DFT results

V9Ir3Si4 (Pmm2, #25)
functional: DFT-r2SCAN
formation energy from the elements: -0.62 eV per atom

La2FeVO6 (P21/c)
functional: r2SCAN+U
formation energy from the elements: -3.05 eV per atom

MgBeSi2N4 (Pc)
functional: DFT-PBE
formation energy from the elements: -1.13 eV per atom

ZnGeF6 (P42nm, #102)
functional: DFT-HSE06
formation energy from the elements: -2.54 eV per atom

HfCoH6 (C2/c, #15)
functional: DFT-r2SCAN
formation energy from the elements: -0.15 eV per atom

TlLu(CO3)2 (R-3, #148)
functional: PBE0
formation energy from the elements: -2.00 eV per atom

LiYVO4 (Pbcm, #57)
functional: r2SCAN+U
formation energy from the elements: -3.01 eV per atom

Fe2O3 (Cm, #8)
functional: r2SCAN+U
formation energy from the elements: -1.63 eV per atom
experiment: Fe2O3 (α, R-3c): formation enthalpy -824.2 kJ/mol, or -1.708 eV/atom (298 K)